Simulation summary

1. Zr$_{6}$RhIn$_{2}$ (No. 189): r2SCAN resistivity times mean free path along worst axis 31.1 ×10⁻¹⁶ Ω m², spin polarisation of current 21 %
2. SrRhAl$_{9}$ (No. 194): r2SCAN resistivity times mean free path along worst axis 19.5 ×10⁻¹⁶ Ω m²